Computed values

Crystal; Symmetry; Functional; Remark; Cu2HgSiS4–Ag2HgSiS4 mixing energy (Pmn21 endmembers as reference) [meV per atom]
Hg2Ag3CuSi2S8; P1, No. 1; r2SCANh; doubtful: it includes the strain energy of another functional's geometry; 6.956